| crystal | space group | method | shortest Te–neighbor distance in the first coordination shell [Å] | maximum distance from Te to its first-shell neighbors [Å] |
|---|---|---|---|---|
| monoclinic Cu₄Sb₄Se₃STe₄ | No. 6 | r2SCAN+D3(BJ) | 2.578 | 2.637 |
| monoclinic Sr₂Ca₄SeTe₅ | No. 12 | HSE06 hybrid DFT | 3.163 | 3.305 |